r2SCAN gives Sc₄RuCu₂Ga (space group R3̄m) an elastic constant (C11) of 175 GPa, an elastic constant (C12) of 79.8 GPa, an elastic constant (C13) of 61.0 GPa, an elastic constant (C33) of 190 GPa, an elastic constant (C44) of 48.5 GPa and an elastic constant (C14) of -10.0 GPa.

r2SCAN gives ErCuSn (space group P6₃/mmc) an elastic constant (C11) of 178 GPa, an elastic constant (C12) of 73.8 GPa, an elastic constant (C13) of 52.8 GPa, an elastic constant (C33) of 93.0 GPa and an elastic constant (C44) of 58.4 GPa.

r2SCAN predicts that Nb₂W₅Mo₅ (space group C2/m) has an elastic constant (C11) of 490 GPa, an elastic constant (C12) of 168 GPa, an elastic constant (C13) of 169 GPa, an elastic constant (C22) of 439 GPa, an elastic constant (C23) of 222 GPa and an elastic constant (C33) of 439 GPa.

r2SCAN+U predicts that LaTi₃O₇ (space group P2₁/m) has an elastic constant (C11) of 236 GPa, an elastic constant (C12) of 126 GPa, an elastic constant (C13) of 78.6 GPa, an elastic constant (C22) of 358 GPa, an elastic constant (C23) of 115 GPa and an elastic constant (C33) of 199 GPa.

r2SCAN gives Ag₆BiF₁₂ (space group P1̄) an elastic constant (C45) of -0.5 GPa, an elastic constant (C46) of -1.6 GPa and an elastic constant (C56) of -0.1 GPa.

r2SCAN+rVV10 predicts that BiCdSe2I (space group C2/m) has an elastic constant (C11) of 53.5 GPa, an elastic constant (C12) of 27.3 GPa, an elastic constant (C13) of 24.6 GPa, an elastic constant (C22) of 75.7 GPa, an elastic constant (C23) of 27.1 GPa and an elastic constant (C33) of 51.9 GPa.

r2SCAN+rVV10 predicts that Ca5In2Sb6 (space group Pbam) has an elastic constant (C44) of 22.2 GPa, an elastic constant (C55) of 16.3 GPa and an elastic constant (C66) of 30.6 GPa.

r2SCAN+rVV10 gives BeCdSn₂As₄ (space group I4̄) an elastic constant (C11) of 92.6 GPa, an elastic constant (C12) of 48.8 GPa, an elastic constant (C13) of 48.1 GPa, an elastic constant (C33) of 97.5 GPa, an elastic constant (C44) of 44.2 GPa and an elastic constant (C66) of 44.7 GPa.